tungstenite (WS$_2$) in No. 194, neutral W-on-S antisite, 24-atom cell
functional: r2SCAN+rVV10
calculated gap between the highest occupied and lowest unoccupied levels: 0.000 eV

SnSi7 in P-4m2, Ga substituting for Si (site 3 of 4), 14.3% Ga
functional: SCAN
calculated gap between the highest occupied and lowest unoccupied levels: 0.000 eV